DFT results

Compound  Symmetry  System  Functional  Remark  Result
O-site N dopant in low-density a-InGaZnO₄ (5.24 g/cc)  -  defect charge state 0, N forming bonds of 1.96 Å with Zn and of 2.08 and 2.11 Å with In  r²SCAN  a learned potential made the glass  Bader charge of that N -1.07 e
(Gd, Ta):Hf₀.₅Zr₀.₅O₂, antipolar orthorhombic Pbca, Gd/(all cations) = 12.5%, Ta/(all cations) = 12.5%  -  0 GPa, Hf₁₂Zr₁₂Gd₄Ta₄O₆₄ quasirandom supercell, single configuration  LDA  not checked against measurements; 4f levels left out  calculated band gap (counting any defect levels) 3.41 eV
clean Ir(111)  -  Cl atom (bonded to 3 Ir of the surface) of the adsorbed product of the step AlCl3 → AlCl2* + Cl*, coverage = 0.98/nm2  r2SCAN on r2SCAN+rVV10 geometries  the product may have lower forms  Bader charge of Cl (ground state) -0.34 e; Bader charge of Cl (with the core hole, counting its charge) 0.02 e; adsorbate's gain of Bader electrons with the core hole (which overstates the charge transfer) 0.67
aqueous Si(OH)F₂-OSiH₃ + H₂F₃⁻ reaction (Si–O cleavage, SiO₂ cluster model)  -  3 additional explicit waters, etchant concentration 1 mol/L, associative mechanism, alternative to the lowest-energy path located  PBE0-D3(BJ)/SMD//B3LYP-D4  this method missed its lab check  Gibbs energy barrier at 25 °C (largest rise from the reactants or any minimum reached first) 29.5 kJ/mol
oxygen-deficient, aluminum-doped HfO₂ in the polar Pca21 structure (compensating vacancies on 3.12% of O sites, dopants on 12.5% of cation sites and filling adjacent cation layers one by one along the c axis)  -  zero stress, Hf₂₈Al₄O₆₂ supercell, single domain, axis 1 ∥ long axis, axis 3 ∥ P (fluorite reference)  r2SCAN+rVV10  not checked against measurements  elastic constant C44 68 GPa; elastic constant C55 46 GPa; elastic constant C66 103 GPa
Ru₂Si  Pnma, orthorhombic  nitrogen displaced off-center from the silicon lattice site  RPBE + defect scattering theory  not checked against measurements  residual resistivity in the dilute limit (averaged over directions) 33.3 μΩ cm per at.%
F-transfer step from adsorbed AlH₃F to the W(110) surface, AlH₃F* → AlH₃* + F*  -  -  RPBE//rev-vdW-DF2  -  activation barrier from the adsorbed reactant 1.18 eV
K in place of Pb at the head-to-tail 90° domain wall on (101) in tetragonal PbTiO3  -  charge -1, defect at (0, 0, 0) of the non-polar parent's cell, one defect per 89 Å² of wall  LDA on r2SCAN+rVV10 geometries  not checked against measurements; the periodic cell distorts the wall's potential step; uncorrected for its images' field, which can attract the wall  binding energy to the wall (positive if they attract) 0.065 eV; size of its energy difference between the two domains 0.005 eV
free pair of neutral lithium and magnesium atoms  -  lowest-energy state found, zero impact parameter, as a function of c.m. collision energy  scalar-relativistic PBE0  not checked against measurements  distance of closest approach (at 1000 eV) 0.1891 Å; distance of closest approach (at 3000 eV) 0.0979 Å
tetragonal-phase (P4mm) BaTiO₃(001) with SrO-terminated SrRuO₃(001) top and bottom contacts shorted together  -  17 cation layers, TiO₂-terminated, -1% biaxial strain, cubic perovskite SrRuO₃ strained to match the film, abrupt interfaces, single domain  LDA on r2SCAN+rVV10 geometries  the same calculation in r2SCAN+rVV10 missed its lab check; sensitive to spin; a band edge is near the Fermi level in r2SCAN+rVV10, so carriers may spill into the film; includes any change in the interface's bonding  change in the electron barrier on polarization switching (pointing away from the electrode minus toward it) 0.89 eV
MgF₂ surface with (110) orientation  -  reaction Mg* + 2 F* + 2 SiH4(g) → Mg vacancy + MgH2(g) + 2 SiH3F(g) at a top Mg atom (originally bonded to 5 F), periodic surface cell, 1.58 nm² in area  HSE06-D3(BJ)//r2SCAN+rVV10  r2SCAN+rVV10 missed its lab check on which materials etch  overall reaction energy per atom removed 7.11 eV
adlayer of SiF on the Si termination of MnP-type RhSi(011) in the b < a < c setting  -  slab area 1.58 × 10⁻¹⁴ cm² per cell  rev-vdW-DF2  -  work function (0.6 per nm²) 4.98 eV; mean Bader charge per adsorbate (0.6 per nm²) 0.35 e; work function (2.5 per nm²) 5.23 eV; mean Bader charge per adsorbate (2.5 per nm²) 0.37 e; work function (5.1 per nm²) 5.59 eV; mean Bader charge per adsorbate (5.1 per nm²) 0.36 e
short-circuited VN/o-ZrO₂/VN heterostructure (polar Pca2_1 phase, N-terminated electrodes, all layers (111)-oriented)  -  6 cation planes thick, rocksalt VN coherently strained to the film, sharp interfaces, no domain walls, polarization with respect to cubic fluorite, plane number increasing across the film in the polarization direction  r2SCAN+rVV10  not checked against measurements; the electrode is strained by up to 6.5%; an electrode reconstructed  density of states at the Fermi level in cation plane 1 0.0076 per eV per cation; density of states at the Fermi level in cation plane 2 0.00039 per eV per cation; density of states at the Fermi level in cation plane 3 2.7e-05 per eV per cation; density of states at the Fermi level in cation plane 4 0.00011 per eV per cation; density of states at the Fermi level in cation plane 5 0.0016 per eV per cation; density of states at the Fermi level in cation plane 6 0.040 per eV per cation
gaseous CuO  -  name: copper monoxide  ωB97X-D3(BJ)  -  zero-point energy 0.037 eV; harmonic wavenumber 592 cm-1
reaction CBr₂I₂(g) → CBrI₂(g) + Br(g)  -  -  r2SCAN-D4//ωB97X-D3(BJ)  not checked against measurements  bond dissociation energy at 0 K 2.02 eV
the reaction AlH2(acac)* → AlH(acac)* + H* on Ni(111)  -  acac: acetylacetonate  harmonic transition-state theory on RPBE//rev-vdW-DF2  a bond is so stretched that an adsorbate may be little more than its pieces; a pose with a barely broken bond is lower  log10 of the forward rate constant in s⁻¹ (200 °C) 12.9; log10 of the forward rate constant in s⁻¹ (300 °C) 12.9; log10 of the forward rate constant in s⁻¹ (400 °C) 12.9
an isolated pair of neutral Ni and Pb atoms  -  lowest electronic state found, spin-unrestricted  scalar-relativistic MP2  unlike r2SCAN's  net number of unpaired spins (1.5 Å apart) 0.00
(Sc, Sb) co-doped anatase TiO₂ (1 Sc_Ti + 1 Sb_Ti in 8 f.u.)  -  energetically most favorable arrangement found, stress-free monoclinic cell (Cm)  r2SCAN+rVV10  not checked against measurements  effective coordination number of Sc 5.9; largest displacement of Sc from its ideal site 0.06 Å; mean bond length of Sb 1.972 Å; shortest bond of Sb 1.958 Å; effective coordination number of Sb 6; largest displacement of Sb from its ideal site 0.04 Å
fluorinated α-Al₂O₃(0001) with 15.3 F/nm²  -  ligand transfer F* + CCl4 → Cl* + CFCl3, which hands Cl to a top Al atom (originally bonded to 3 O and 3 F), periodic surface cell, 1.37 nm² in area  rev-vdW-DF2//r2SCAN+rVV10  r2SCAN+rVV10 missed its lab check on barriers; a lower path may exist; a surface atom is also pulled from its site  activation barrier (from the adsorbed state) 2.51 eV; transition-state energy (relative to the separated reactants) 2.26 eV
gas-phase dissociative ionization e⁻ + SiCl3(dmp) → SiCl3⁺ + dmp + 2 e⁻  -  dmp: 3-dimethylaminopropyl  PBE0-D3(BJ)//ωB97X-D3(BJ)  not checked against measurements  thermochemical threshold energy at 0 K 11.73 eV
I adsorbed on clean Cu(110), coverage 5.6 nm⁻²  -  periodic surface cell, 0.72 nm² in area  r2SCAN+rVV10  -  number of broken back bonds in the cell 0.0
aqueous Si-O scission with HF as the etching species (SiF₃-OSi(OH)₂F cluster for SiO₂)  -  associative pathway, 3 additional explicit waters, etchant concentration 1 mol/L  LC-ωPBE-D3(BJ)/SMD//B3LYP-D4  this method missed its lab check; the change with temperature is unreliable  log10 of the Eyring rate per bond in s⁻¹ (80 °C, 1 mol/L of etchant) 7.7
clean Si(001)-(2×1) with a single substitutional Sb in the top layer, at the nearest equivalent site not directly bonded to the reaction site  -  reaction SiH2Cl2(g) → SiHCl2* + H* (dissociative adsorption) at the two atoms of one dimer (bare Si and bare Si), slab model with a 2.36 nm² lateral cell  r2SCAN+rVV10  -  Si-Si distance at the transition state (a bond that the reaction forms) 2.89 Å; H-Si distance at the transition state (a bond that the reaction forms) 1.67 Å; Si-H distance at the transition state (a bond that the reaction breaks) 1.61 Å; lower bound on the transition state's imaginary frequency 90 cm-1
surface decomposition of TaH₃* to TaH₂* + H* on the Si termination of TaSi₂(10-12)  -  -  optB88-vdW//rev-vdW-DF2  this method puts whole depositions too far uphill; the surface itself rearranges  reaction energy (each species adsorbed separately) -0.05 eV
amorphous SiO2 with 4.1 OH per nm²  -  reaction [C2F3O2]* + Mo(CO)6 → [C2F3O2]Mo(CO)5* + CO at a full inhibitor layer of CF3COOH (bound by CF3COOH + OH* → C2O2F3* + H2O; 3.4 per nm²), less one molecule per cell,, 1.45 nm² cell  r2SCAN+rVV10  an unconfirmed saddle; one patch of a glass that a learned potential made; the slab has a lower form  reacting Mo-O distance at the transition state 2.74 Å; reacting Mo-C distance at the transition state 2.94 Å
dissociation of adsorbed CCHN into adsorbed CHC and N on the Al/Ni-terminated NiAl(110) surface  -  -  rev-vdW-DF2  this method missed its lab check  activation barrier from the adsorbed reactant 1.32 eV
clean Mo(110)  -  surface Mo atom (bonded to 10 Mo, and to Si of the adsorbate; 0.1 Å above the adsorbate-free surface's top heavy atom) beside reacted SiMe3(NMe2) (split into C4H12NSi (on Mo) and CH3 (on Mo)), coverage = 0.89/nm2  RPBE ΔSCF on r2SCAN+rVV10 geometries  its lab check passed, but had no case like this; other products may be lower  core-level Mo 3d5/2 binding energy (from the Fermi level, calibrated to one measured line) 227.78 eV; core-level Mo 3d5/2 binding-energy shift (relative to the substrate's own line) -0.12 eV
the gas-phase dissociative ionization e⁻ + YH(vinyl)2 → Y(vinyl)2⁺ + H + 2 e⁻  -  -  PBE0-D3(BJ)//ωB97X-D3(BJ)  not checked against measurements  thermochemical threshold energy at 0 K 8.25 eV
BH(ads) on Ru(10-11)  -  -  rev-vdW-DF2  -  shortest bond from adsorbate B to surface Ru 2.18 Å; B-H bond length within the adsorbate 1.22 Å
8-formula-unit anatase TiO₂ cell containing 1 Sb_Ti and 1 N_O  -  energetically most favorable arrangement found, stress-free monoclinic cell (Cm)  HSE06 on r2SCAN+rVV10 geometries  not checked against measurements  calculated band gap 2.84 eV
second transition state in the aqueous cleavage of the Si-N bond of Si(NH2)2(OH)-NHSiH3 (a cluster model of silicon nitride) by NH2OH (by its O)  -  3 further explicit waters, etchant at 1 mol/L, associative path; at this point: H transfer  ωB97M-V/SMD//B3LYP-D4  -  Si-N Wiberg bond order (bond to the leaving group) 0.74; intrinsic atomic orbital charge on the central Si 1.73 e; intrinsic atomic orbital charge on the leaving N -1.18 e
Ca/Ti co-substituted wurtzite Al₀.₆₇Sc₀.₃₃N with cation-site fractions of 2.08% Ca and 2.08% Ti  -  0 GPa, Al₃₀Sc₁₆TiCaN₄₈ quasirandom supercell, single configuration  r²SCAN  the same calculation in r2SCAN+rVV10 missed its lab check  optical permittivity perpendicular to c 5.06; optical permittivity along c 5.31